Simulation summary

Within DFT (r2SCAN), the (112) face of PrRhIn2 [Cmcm] is found to have a work function of 3.89 eV.
Within DFT (r2SCAN), the (111) face of Co5Pt2 [C2/m] is found to have a work function of 4.63 eV.
The (210) face of Ca3PdN [Pm-3m] was studied in DFT (r2SCAN), where its surface energy equals 0.84 J/m2.
Within DFT (r2SCAN), the (11-22) surface of NaSrP [P-62m] (remark: perhaps lowered by a distortion) is found to have a surface energy of 0.77 J/m2.
Within a search for hops corrected in HSE06 (with a learned potential, which alone relaxed some or all structures), SrZrO3 [Pnma] (remark: here with no correction for the supercell's size) is found to have a migration barrier for interstitial Cu along the easiest path, by HSE06 of 0.8 eV.
BiAlTeCl4 [I-4] was studied in hybrid DFT (HSE06), where its calculated band gap equals 2.83 eV.
Within r2SCAN+rVV10, interstitial B in MgHg2Se2S [Cmc21] is found to have a change of the cell's net moment with one B atom added of 0.00 μB.
Within DFT (r2SCAN), the (10-13) face of In2HfF6 [P-3m1] (remark: perhaps lowered by a distortion) is found to have a surface energy of 0.12 J/m2.
Within DFT (r2SCAN), Co5Ga [C2/m] is found to have an energy of formation of -0.02 eV/atom.
The (100) face of Zr2N [I4_1/amd] was studied in RPBE, where its adsorption energy of H by RPBE equals -0.73 eV, its adsorption energy of OH by RPBE equals -1.978 eV and its adsorption energy of H less that of OH by RPBE equals 1.25 eV.
BaAg4Te3 [P4/mmm] was studied in r2SCAN+rVV10, where its net moment equals 0.00 μB/atom.
Within r2SCAN+rVV10, Ga5P3Te3 [Pc] is found to have a density of 5.08 g/cm³, an energy above competing phases of 34 meV/atom and a cohesive energy of 3.45 eV/atom.
Os3Si [P4/mmm] was studied in DFT (r2SCAN), where its density equals 18.62 g/cm³, its energy above competing phases equals 135 meV/atom, its cohesive energy equals 7.25 eV/atom and its states at Fermi level equals 0.46 per eV per atom.
Nd2ZnSi3 [P6/mmm] was studied in DFT (r2SCAN), where its volume equals 20.6 Å³/atom.
double perovskite Y2CoMnO6 was studied in DFT (r2SCAN), where its shear modulus equals 84 GPa and its Young's modulus equals 220 GPa.
Within DFT (r2SCAN), Ta24W7Pt [Fm-3m] is found to have an energy of formation of -0.09 eV/atom.
Within r2SCAN, harmonic, Nb3Te [Pm-3n] is found to have a lowest optical phonon at Γ (negative if imaginary) by r2SCAN of 115 cm⁻¹, a highest phonon at Γ without the LO shift by r2SCAN of 267 cm⁻¹, a lowest phonon among the waves that double the cell (negative if imaginary) by r2SCAN of 83 cm⁻¹, a most imaginary phonon (negative, or 0 if there is none) by r2SCAN of 0 cm⁻¹, a top of the phonon spectrum by r2SCAN of 267 cm⁻¹ and a mean phonon frequency by r2SCAN of 169 cm⁻¹.
Within DFT-LDA, Mg8Sc15AlO32 [R-3m] (compare: mixture) is found to have a volume in LDA of 11.34 Å³ per atom and a formation energy in LDA of -3.599 eV per atom.
Within DFT (r2SCAN), ErMoO4Cl [C2/m] is found to have a volume of 16.8 Å³/atom.
Within DFT (r2SCAN), Mg3V2O8 [C2/m] is found to have a density of 3.55 g/cm³ and a cohesive energy of 5.70 eV/atom. Measurements on Mg3V2O8 (orthorhombic, Cmce) find a density of 3.473 g/cm³ (calculated from unit cell, X-ray).
Within hybrid DFT (HSE06), Sc8Pd2Pt [C2/m] is found to have a calculated band gap of 0.00 eV.
Within DFT (r2SCAN), ZrNiAl [P-62m] is found to have a shear modulus of 78 GPa and a Young's modulus of 198 GPa.
Within r2SCAN+rVV10, CdIn2GeAs4 [I-4] is found to have a shear modulus of 29 GPa and a Young's modulus of 75 GPa.
The (11-20) face of Li4Pd3Ga [R3m] was studied in DFT (r2SCAN), where its work function equals 3.63 eV.
Within r2SCAN+rVV10, the (10-1) face of Cs2NaVO4 [P2_1/m] is found to have a semilocal electron affinity of 0.03 eV and a semilocal ionisation energy of 4.40 eV.
Within the study of a defect (r2SCAN+rVV10, against HSE06's band edges), Cr substituting for Zr in 1T-ZrS2 [P-3m1] is found to have a defect's formation energy in mid-gap, under the growth that favours it of 0.70 eV.
Within DFT-LDA, the (211) surface of B2 YRh [Pm-3m] is found to have a work function of 3.46 eV.
SrAg2GeS4 [I222] was studied in DD-r2SCANH with spin-orbit coupling, where its excess of the least direct gap over the band gap by DD-r2SCANH equals 0.17 eV.
Within DFT (r2SCAN), Co21Ga2B6 [Fm-3m] is found to have a net moment of 0.90 μB/atom.
Within DFT (r2SCAN), Ni at an interstitial site in Ti2CN [R-3m] is found to have a binding energy of one added Ni atom of -4.40 eV, a volume that one added Ni atom takes up of 15.8 Å³ and a change of the cell's net moment with one Ni atom added of 0.00 μB.
The (0001) face of Ce5Si3 [P6_3/mcm] was studied in r2SCAN+rVV10, where its surface energy equals 1.13 J/m2.
Within DFT (r2SCAN), Ta5Sn [Cmmm] is found to have a net moment of 0.00 μB/atom.